DFT results

substitutional Mn on Ti sites at the (113) twin boundary of C54-TiSi2, one solute per 0.72 nm² of boundary, lattice parameters ordered a < b < c / RPBE (remark: not checked against measurements; the fracture surfaces are metastable) / Rice-Wang embrittlement energy per solute atom, signed negative for embrittlers and positive for cohesion enhancers, solute at its lowest-energy site on either fracture surface 0.16 eV